Computed values

We ran r2SCAN+rVV10 on rev-vdW-DF2 geometries on an ordered monolayer of the amine C18H39N (R-NH2 → RNH2*, R = octadecyl) on unmodified ruthenium (0001) (5.29 molecules per nm², 1 per cell) (remark: not checked against measurements) and found that its monolayer formation energy per molecule from the uncoated substrate and the vapor (negative values favorable) is -2.44 eV and its bare-substrate work function is 5.16 eV.

When an ordered monolayer of the alcohol C10H5F17O (R-OH → RO* + ½ H2, R = 1H,1H,2H,2H-perfluorodecyl) on unmodified aluminum (111) (3.63 molecules per nm², 1 per cell) is calculated with BEEF-vdW on rev-vdW-DF2 geometries (remark: not checked against measurements; a thicker slab binds a little more weakly), the monolayer formation energy per molecule from the uncoated substrate and the vapor (negative values favorable) is -1.71 eV.

We ran rev-vdW-DF2 on an ordered monolayer of the carboxylic acid C9H18O2 (R-COOH → RCOO* + ½ H2, R = octyl) on bare WC(0001), ending in W (5.47 molecules per nm², 2 per cell) (remark: not checked against measurements) and found that its monolayer formation energy per molecule from the uncoated substrate and the vapor (negative values favorable) is -2.65 eV, its areal reaction energy ΔE/A (uncoated surface and gas as reference, ΔE < 0 favorable) is -14.5 eV/nm² and its bare-substrate work function is 5.11 eV.

When an ordered monolayer of the alkyne C6H10 (C-H* + R-C≡CH → C-CH=CHR*, R = butyl) on diamond(111), with one H on each top C atom (4.56 molecules per nm², 1 per cell) is calculated with BEEF-vdW on rev-vdW-DF2 geometries (remark: not checked against measurements), the monolayer formation energy per molecule from the uncoated substrate and the vapor (negative values favorable) is -1.16 eV.

When an ordered monolayer of the phosphonic acid C8H19O3P (R-PO(OH)2 → RPO3H* + ½ H2, R = octyl) on bare ZrN(100) (3.82 molecules per nm², 2 per cell) is calculated with rev-vdW-DF2 (remark: not checked against measurements), the monolayer formation energy per molecule from the uncoated substrate and the vapor (negative values favorable) is -4.43 eV, the areal reaction energy ΔE/A (uncoated surface and gas as reference, ΔE < 0 favorable) is -16.9 eV/nm² and the bare-substrate work function is 2.73 eV.

We ran rev-vdW-DF2 on an ordered monolayer of the phosphonic acid C12H27O3P (R-PO(OH)2 → RPO3H* + H*, R = dodecyl, H* on a surface anion) on bare (10$\bar{1}$0) surface of AlN (2.59 molecules per nm², 2 per cell) (remark: not checked against measurements; protons moved, so the layer isn't quite the equation's product) and found that its monolayer formation energy per molecule from the uncoated substrate and the vapor (negative values favorable) is -7.29 eV and its areal reaction energy ΔE/A (uncoated surface and gas as reference, ΔE < 0 favorable) is -18.9 eV/nm².

We ran BEEF-vdW on rev-vdW-DF2 geometries on an ordered monolayer of the carboxylic acid C19H38O2 (R-COOH → RCOO* + ½ H2, R = octadecyl) on unmodified rhenium (0001) (4.36 molecules per nm², 2 per cell) (remark: not checked against measurements) and found that its monolayer formation energy per molecule from the uncoated substrate and the vapor (negative values favorable) is -2.34 eV and its bare-substrate work function is 5.24 eV.

We ran r2SCAN+rVV10 on rev-vdW-DF2 geometries on an ordered monolayer of the amine C4H11N (R-NH2 → RNH2*, R = butyl) on unmodified rhodium (111) (5.36 molecules per nm², 1 per cell) (remark: not checked against measurements) and found that its monolayer formation energy per molecule from the uncoated substrate and the vapor (negative values favorable) is -1.33 eV and its bare-substrate work function is 5.25 eV.

We ran optB88-vdW on rev-vdW-DF2 geometries on an ordered monolayer of the alkyne C20H38 (R-C≡CH → RCC* + ½ H2, R = octadecyl) on unmodified silver (111) (5.56 molecules per nm², 2 per cell) (remark: not checked against measurements) and found that its monolayer formation energy per molecule from the uncoated substrate and the vapor (negative values favorable) is -2.17 eV.

When an ordered monolayer of the sulfonic acid C6H6O3S (R-SO3H → RSO3* + ½ H2, R = phenyl) on unmodified copper (100) (5.26 molecules per nm², 2 per cell) is calculated with rev-vdW-DF2 (remark: not checked against measurements), the monolayer formation energy per molecule from the uncoated substrate and the vapor (negative values favorable) is -1.36 eV, the areal reaction energy ΔE/A (uncoated surface and gas as reference, ΔE < 0 favorable) is -7.2 eV/nm² and the bare-substrate work function is 4.81 eV.

When an ordered monolayer of the phosphonic acid C11H25O3P (R-PO(OH)2 → RPO3H* + H*, R = undecyl, H* on a surface anion) on pristine (10$\bar{1}$0) surface of wurtzite ZnO (3.98 molecules per nm², 2 per cell) is calculated with optB88-vdW on rev-vdW-DF2 geometries (remark: not checked against measurements; a proton has passed between the heads, so the equation gives their average form), the monolayer formation energy per molecule from the uncoated substrate and the vapor (negative values favorable) is -4.20 eV.

We ran rev-vdW-DF2 on an ordered monolayer of the carboxylic acid C12H24O3 (R-COOH → RCOO* + ½ H2, R = 11-hydroxyundecyl) on unmodified tungsten (110) (4.72 molecules per nm², 1 per cell) (remark: not checked against measurements; a carboxylate has bent over, and binds through its carbon too) and found that its monolayer formation energy per molecule from the uncoated substrate and the vapor (negative values favorable) is -3.16 eV and its areal reaction energy ΔE/A (uncoated surface and gas as reference, ΔE < 0 favorable) is -14.9 eV/nm².

We ran optB88-vdW on rev-vdW-DF2 geometries on an ordered monolayer of the thiol C12H26S (R-SH → RS* + ½ H2, R = dodecyl) on unmodified nickel (111) (5.5 molecules per nm², 2 per cell) (remark: not checked against measurements; not fully relaxed) and found that its monolayer formation energy per molecule from the uncoated substrate and the vapor (negative values favorable) is -3.00 eV.

When an ordered monolayer of the carboxylic acid C12H24O3 (R-COOH → RCOO* + ½ H2, R = 11-hydroxyundecyl) on bare (110) surface of NiAl (4.33 molecules per nm², 1 per cell) is calculated with optB88-vdW on rev-vdW-DF2 geometries (remark: not checked against measurements), the monolayer formation energy per molecule from the uncoated substrate and the vapor (negative values favorable) is -3.01 eV.

When an ordered monolayer of the phosphonic acid C6H6F9O3P (R-PO(OH)2 → RPO3H* + H*, R = 1H,1H,2H,2H-perfluorohexyl, H* on a surface anion) on bare (10$\bar{1}$0) surface of GaN (2.43 molecules per nm², 2 per cell) is calculated with BEEF-vdW on rev-vdW-DF2 geometries (remark: not checked against measurements; protons moved, so the layer isn't quite the equation's product), the monolayer formation energy per molecule from the uncoated substrate and the vapor (negative values favorable) is -5.18 eV.

When an ordered monolayer of the sulfonic acid C6H6O3S (R-SO3H → RSO3* + H*, R = phenyl, H* on a surface anion) on unpassivated (110) face of rutile-structured GeO$_2$ (3.74 molecules per nm², 2 per cell) is calculated with BEEF-vdW on rev-vdW-DF2 geometries (remark: not checked against measurements; sensitive to the slab's thickness), the monolayer formation energy per molecule from the uncoated substrate and the vapor (negative values favorable) is -1.64 eV.

When an ordered monolayer of the alcohol C8H18O (R-OH → RO* + ½ H2, R = octyl) on unmodified platinum (111) (3.75 molecules per nm², 1 per cell) is calculated with rev-vdW-DF2 (remark: not checked against measurements), the monolayer formation energy per molecule from the uncoated substrate and the vapor (negative values favorable) is -0.28 eV, the areal reaction energy ΔE/A (uncoated surface and gas as reference, ΔE < 0 favorable) is -1.1 eV/nm² and the bare-substrate work function is 5.99 eV.

When an ordered monolayer of the carboxylic acid C12H22O2 (R-COOH → RCOO* + H*, R = undec-10-enyl, H* on a surface anion) on adsorbate-free monoclinic WO$_3$(001) surface (3.69 molecules per nm², 2 per cell) is calculated with BEEF-vdW on rev-vdW-DF2 geometries (remark: not checked against measurements; protons moved, so the layer isn't quite the equation's product), the monolayer formation energy per molecule from the uncoated substrate and the vapor (negative values favorable) is -1.53 eV.

When an ordered monolayer of the alcohol C10H5F17O (R-OH → RO* + H*, R = 1H,1H,2H,2H-perfluorodecyl, H* on a surface anion) on bare hex-La$_2$O$_3$(0001) (3.74 molecules per nm², 2 per cell) is calculated with BEEF-vdW on rev-vdW-DF2 geometries (remark: not checked against measurements; includes a rearrangement of the surface), the monolayer formation energy per molecule from the uncoated substrate and the vapor (negative values favorable) is -1.77 eV.

We ran rev-vdW-DF2 on an ordered monolayer of the alcohol C4H10O (R-OH → RO* + H*, R = butyl, H* on a surface anion) on bare (110) surface of RuO$_2$ (5.1 molecules per nm², 2 per cell) (remark: not checked against measurements; r2SCAN+rVV10's magnetism here may be an artefact; protons moved, so the layer isn't quite the equation's product; without spin, though the layer may be magnetic) and found that its monolayer formation energy per molecule from the uncoated substrate and the vapor (negative values favorable) is -1.75 eV and its areal reaction energy ΔE/A (uncoated surface and gas as reference, ΔE < 0 favorable) is -8.9 eV/nm².

When an ordered monolayer of the carboxylic acid C11H5F17O2 (R-COOH → RCOO* + ½ H2, R = 1H,1H,2H,2H-perfluorodecyl) on bare Au(111) (3.43 molecules per nm², 1 per cell) is calculated with rev-vdW-DF2 (remark: not checked against measurements; without the herringbone reconstruction), the monolayer formation energy per molecule from the uncoated substrate and the vapor (negative values favorable) is -0.40 eV, the areal reaction energy ΔE/A (uncoated surface and gas as reference, ΔE < 0 favorable) is -1.4 eV/nm² and the bare-substrate work function is 5.47 eV.

When an ordered monolayer of the thiol C11H24OS (R-SH → RS* + ½ H2, R = 11-hydroxyundecyl) on bare (110) surface of RuAl (3.99 molecules per nm², 1 per cell) is calculated with BEEF-vdW on rev-vdW-DF2 geometries (remark: not checked against measurements; r2SCAN+rVV10's magnetism here may be an artefact), the monolayer formation energy per molecule from the uncoated substrate and the vapor (negative values favorable) is -2.57 eV and the bare-substrate work function is 4.91 eV.

When an ordered monolayer of the thiol C11H25NS (R-SH → RS* + ½ H2, R = 11-aminoundecyl) on bare Co(0001) (3.81 molecules per nm², 1 per cell) is calculated with optB88-vdW on rev-vdW-DF2 geometries (remark: not checked against measurements), the monolayer formation energy per molecule from the uncoated substrate and the vapor (negative values favorable) is -2.98 eV.

When an ordered monolayer of the carboxylic acid C7H6O2 (R-COOH → RCOO* + ½ H2, R = phenyl) on unmodified iridium (111) (3.93 molecules per nm², 2 per cell) is calculated with r2SCAN+rVV10 on rev-vdW-DF2 geometries (remark: not checked against measurements; a thicker slab probably binds a little more strongly), the monolayer formation energy per molecule from the uncoated substrate and the vapor (negative values favorable) is -1.36 eV.